DFT results

1. CdHgSeTe (#156), substitutional chlorine impurity at the selenium site (ClSe) (site 1 of 3), 1 out of 9: HSE06 hybrid DFT (remark: doubtful) total magnetic moment per cell 0.000 μB, largest single-site spin moment (m_max) 0.000 μB
2. InGaAl4As6 (P3m1), neutral As-on-Ga antisite, 48-atom cell: DFT-LDA total magnetic moment per cell 0.000 μB, largest single-site spin moment (m_max) 0.000 μB
3. In4Ga2PAs5 (P1), Ti substituting for In (site 1 of 4), 1 in 12: r2SCAN+rVV10 total magnetic moment per cell 1 μB, largest single-site spin moment (m_max) 0.837 μB
4. Ba2VO4 (P21/c), Br substituting for O (site 4 of 4), 1 in 16: r2SCAN meta-GGA total magnetic moment per cell 5 μB
5. α-MoNiO4, substitutional antimony impurity at the nickel site (SbNi) (site 2 of 2), 1 out of 4: DFT (PBEsol) total magnetic moment per cell 5 μB, largest single-site spin moment (m_max) 1.429 μB
6. cubic double perovskite AlO6Sr2Ta, substitutional indium impurity at the strontium site (InSr), 1 out of 8: DFT-LDA total magnetic moment per cell 0.985 μB, largest single-site spin moment (m_max) 0.424 μB
7. delafossite CuAlO2 (R-3m), Bi substituting for Cu, 1 in 13: vdW-DF-cx total magnetic moment per cell 1.999 μB, largest single-site spin moment (m_max) 0.537 μB
8. Cl6KNa2Sb (#146), neutral potassium interstitial (K(i)), 30 atoms per supercell: MS0 total magnetic moment per cell 0.994 μB, largest single-site spin moment (m_max) 0.356 μB
9. CdCl6InRb (#149), neutral chlorine vacancy (VCl), 27 atoms per supercell: r2SCAN meta-GGA total magnetic moment per cell 1 μB, largest single-site spin moment (m_max) 0.307 μB
10. CdCu2S2Se2Sn (#42), substitutional bismuth impurity at the tin site (BiSn), 1 out of 4: optB86b-vdW (remark: doubtful) total magnetic moment per cell 0.011 μB, largest single-site spin moment (m_max) 0.001 μB
11. ilmenite NiTiO3 (R-3), Al substituting for Ti, 1 in 8: AM05 (remark: not the ground state; doubtful: the moment doesn't fit the electron count, so bands are partly filled on this k-mesh) total magnetic moment per cell 16.45 μB, largest single-site spin moment (m_max) 1.538 μB
12. Al2MgSe4 (#121), substitutional phosphorus impurity at the selenium site (PSe), 1 out of 20: r2SCAN meta-GGA total magnetic moment per cell 1 μB, largest single-site spin moment (m_max) 0.462 μB
13. Cd4S5TeZn2 (#8), neutral cadmium vacancy (VCd) (site 1 of 4), 24 atoms per supercell: r2SCAN meta-GGA (remark: doubtful: the moment doesn't fit the electron count, so bands are partly filled on this k-mesh) total magnetic moment per cell 1 μB, largest single-site spin moment (m_max) 0.217 μB
14. thortveitite (O7Sc2Si2) (#12), substitutional lead impurity at the scandium site (PbSc), 16.7% Pb substitution: SCAN total magnetic moment per cell 1 μB, largest single-site spin moment (m_max) 0.285 μB
15. InGa4N5 (Cm), Mn substituting for Ga (site 3 of 4), 1 in 12: DFT (PBEsol) total magnetic moment per cell 3.987 μB, largest single-site spin moment (m_max) 3.077 μB
16. Br12CoSc7 (#148), substitutional selenium impurity at the bromine site (SeBr) (site 1 of 2), 8.33% Se substitution: DFT-LDA total magnetic moment per cell 0.970 μB, largest single-site spin moment (m_max) 0.203 μB
17. InBiTe (Pnma), Sb substituting for Te, 1 in 8: HLE16 (remark: doubtful: the moment doesn't fit the electron count, so bands are partly filled on this k-mesh) total magnetic moment per cell 0.559 μB, largest single-site spin moment (m_max) 0.144 μB
18. A-type Y2O3 (P-3m1), Ru substituting for Y, 1 in 12: r2SCAN meta-GGA total magnetic moment per cell 1.001 μB, largest single-site spin moment (m_max) 0.802 μB
19. epsilon-Al8Fe5, substitutional molybdenum impurity at the aluminum site (MoAl) (12-fold site), 1 out of 16: HSE06 hybrid DFT (remark: doubtful) total magnetic moment per cell 22.28 μB
20. As3CsMg2Zn2 (#47), neutral arsenic interstitial (As(i)), 32 atoms per supercell: mBEEF (remark: doubtful) total magnetic moment per cell 0.333 μB, largest single-site spin moment (m_max) 0.062 μB
21. Zn2SiO4-V (Imma), Cu substituting for Zn (site 2 of 3), 1 in 8: r2SCAN+rVV10 total magnetic moment per cell 1 μB, largest single-site spin moment (m_max) 0.701 μB
22. Ba2GeO4 (#139), substitutional sodium impurity at the barium site (NaBa), 1 out of 10: r2SCAN meta-GGA total magnetic moment per cell 1 μB, largest single-site spin moment (m_max) 0.064 μB
23. F8Ge2Sn, neutral fluorine vacancy (VF) (site 1 of 3) in a sheet, 33 atoms per supercell: DFT (PBEsol) total magnetic moment per cell 1 μB, largest single-site spin moment (m_max) 0.216 μB
24. Mg2NbO6Sc (#146), substitutional tin impurity at the niobium site (SnNb), 1 out of 4: DFT (PBEsol) total magnetic moment per cell 1 μB, largest single-site spin moment (m_max) 0.103 μB
25. Al6Co2Ni3Ru (#25), neutral nickel vacancy (VNi) (next to 8 Al, 2 Co, 3 Ni and 1 Ru), 24 atoms per supercell: vdW-DF2 (remark: doubtful) total magnetic moment per cell 0.015 μB, largest single-site spin moment (m_max) 0.021 μB
26. Fe3Ge (#221), substitutional palladium impurity at the germanium site (PdGe), 1 out of 8: r2SCAN+rVV10 (remark: doubtful: the k-mesh, or the interpolation on it, may be too coarse) total magnetic moment per cell 60.44 μB
27. 2H-Te2W, substitutional lead impurity at the tungsten site (PbW), 1 out of 8: r2SCAN+rVV10 (remark: doubtful: the moment doesn't fit the electron count, so bands are partly filled on this k-mesh) total magnetic moment per cell 1.5 μB, largest single-site spin moment (m_max) 0.396 μB
28. α-O8V2Zn3, substitutional cadmium impurity at the vanadium site (Cd(V)), 1 out of 4: r2SCAN+rVV10 total magnetic moment per cell 2.998 μB, largest single-site spin moment (m_max) 0.714 μB
29. calciotantite (CaO11Ta4), substitutional hafnium impurity at the tantalum site (HfTa) (site 2 of 2), 1 out of 8: r2SCAN meta-GGA total magnetic moment per cell 1 μB, largest single-site spin moment (m_max) 0.408 μB
30. F8Sn2Zr (#12), substitutional gold impurity at the tin site (AuSn), 1 out of 6: r2SCAN+rVV10 total magnetic moment per cell 1 μB, largest single-site spin moment (m_max) 0.430 μB
31. Sb2Se2Te (#160), substitutional rhenium impurity at the antimony site (ReSb) (next to 6 Se), 1 out of 14: r2SCAN+rVV10 total magnetic moment per cell 2 μB, largest single-site spin moment (m_max) 1.280 μB
32. RbTlS (C2/m), neutral Tl vacancy, 36-atom cell: vdW-DF-cx total magnetic moment per cell 0.920 μB, largest single-site spin moment (m_max) 0.094 μB